Calculated properties

[harmonic transition-state theory on r2SCAN+rVV10//rev-vdW-DF2] N₂H₄* → NH₂NH* + H* on Rh(111) with 1.3 hfac ligands per nm² preadsorbed, 1.57 nm² cell, hfac: hexafluoroacetylacetonate (remark: the same calculation in rev-vdW-DF2 missed its lab check on clean surfaces' barriers; any barrier to entering the layer is left out; the slab's lower magnetic state isn't used): common logarithm of the reaction probability per surface collision from the gas phase at 300 °C, layer blocking not included = 0.0